Computed values

## H_i defect in amorphous In-Sn-Zn oxide, cation ratio In:Sn:Zn = 3:1:2, realization no. 1 of the 145-atom cell, electron chemical potential at the CBM, atomic reference ½H$_{2}$
HISS results
remark: a learned potential made the glass; not checked against measurements; includes a lasting rearrangement of the glass
formation energy E$_{f}$ at the most favorable site for OH with two neighboring trapped electrons at charge -1: -0.34 eV